Computed values

When an ordered monolayer of the carboxylic acid C7H6O2 (R-COOH → RCOO* + H*, R = phenyl, H* on a surface anion) on bare Ga<sub>2</sub>O<sub>3</sub>(010) in its β phase is calculated with optB88-vdW on rev-vdW-DF2 geometries (remark: this kind of calculation missed its lab check), the packing density with the lowest energy per molecule (out of 1.46, 2.91 and 4.37) is 1.46 molecules/nm².